DFT results

Q: What does r2SCAN+rVV10 give for a free-standing HfO$_2$ slab (parent phase: tetragonal P42/nmc, orientation: (001), cation layers: 2) (indexed on a 3.6 × 3.6 × 5.2 Å cell, bare, held to its symmetry) (remark: not checked against measurements; keeps its phase only while its symmetry is held; the k-mesh can miss a band edge)?
A: The average bulk-based EA of the two surfaces is 2.47 eV.

Task: estimate the HSE06 on r2SCAN+rVV10 geometries result for a free-standing (100) film of 6 cation layers cut from monoclinic (P21/c) Hf0.5Zr0.5O2 (Hf and Zr in alternate planes, with 2 NH3 taken up on each face per 27 Å² cell) (remark: not checked against measurements; the lowest empty level may be a vacuum state; sensitive to the arrangement of H; the k-mesh can miss a band edge).
Answer: χ (mean of both faces) 0.57 eV and calculated E$_{gap}$ (counting any surface states) 4.59 eV

Q: What does r2SCAN+rVV10 give for an unsupported 6-cation-layer ZrO$_2$ (010) slab cleaved from the monoclinic P21/c phase (with 2 × (O added as a peroxide) on each face per 27 Å² cell) (remark: not checked against measurements; the k-mesh can miss a band edge)?
A: The average bulk-based EA of the two surfaces is 4.06 eV.

Task: estimate the one-shot HSE06 on r2SCAN+rVV10 orbitals and geometries result for a substrate-free ultrathin film of anatase-type TiO$_2$ (parent space group I41/amd, (101) orientation, 2 cation layers) (bare) (remark: not checked against measurements; one-shot gaps come out too wide in this compound; the k-mesh can miss a band edge).
Answer: χ (mean of both faces) 3.88 eV and calculated E$_{gap}$ (counting any surface states) 4.83 eV

Q: What does r2SCAN+rVV10 give for a free-standing (-201) film of 6 cation layers cut from β (C2/m) Ga2O3 (indexed on a 12.2 × 3.0 × 5.8 Å cell, 2×1 cell, with 2 × (O replaced by 2 F) on each face per 45 Å² cell) (remark: not checked against measurements; the k-mesh can miss a band edge)?
A: The average bulk-based EA of the two surfaces is 5.57 eV.